Computed values

formula & symmetry & method & result \\
\hline
PaLiKCl₆ & P3̄1c & r2SCAN+rVV10 shifted to the HSE06 gap & long-wavelength index of refraction 1.64; high-frequency dielectric constant 2.69; refractive index at 589 nm 1.66; static electronic birefringence 0.016; birefringence at 589 nm 0.018; Abbe number 47 \\
C11H8N4 & P21/m & r2SCAN+rVV10 shifted to the HSE06 gap & long-wavelength index of refraction 2.19; high-frequency dielectric constant 4.82; static electronic birefringence 1.387; direct absorption edge (α = 1 μm⁻¹) 2.13 eV; theoretical absorption threshold measured from the band-gap energy 0.36 eV; direct absorption edge (α = 10 μm⁻¹) 2.31 eV \\
BaGe₂F₆ & C2/c & r2SCAN shifted to the HSE06 gap & long-wavelength index of refraction 1.66; high-frequency dielectric constant 2.77; refractive index at 589 nm 1.69; static electronic birefringence 0.098; birefringence at 589 nm 0.118; Abbe number 32 \\
C₉H₆CoN₈O₂ & C2 & r2SCAN+rVV10 shifted to the HSE06 gap & long-wavelength index of refraction 1.84; high-frequency dielectric constant 3.40; refractive index at 589 nm 1.90; static electronic birefringence 0.391; birefringence at 589 nm 0.408; Abbe number 20 \\